crystal  symmetry  case  functional  remark  result
Mg atom dissolved interstitially in amorphous CaMgSi$_{2}$O$_{6}$  -  charge state q = +1, lowest-energy site per supercell, averaged over supercells  r²SCAN  this method missed its lab check; a learned potential made the glass; charge or spin leaves the guest in some cells  NN distance around Mg 1.98 Å
SiC  P63mc  Mg on Si's site at the C core of the basal 90° Shockley partial, 4H polytype, Burgers vector 1/3⟨1-100⟩, line along ⟨11-20⟩, glide plane (0001), core structure: glide set, with the single-period reconstruction, one defect per 12.3 Å of line  r²SCAN  -  d$_{NN}$(Mg) at the dislocation core, q = -1 2.10 Å; Löwdin atomic charge of Mg at the dislocation core (defect charge state -1) 1.56 e; local magnetic moment of Mg at the dislocation core, charge state -1 (Hirshfeld partitioning) 0.05 μ_B; lowest-energy site to core center distance (q = -1) 1.8 Å; ΔV/V (Voronoi) of its most favorable site in the clean core (q = -1) 2.1 %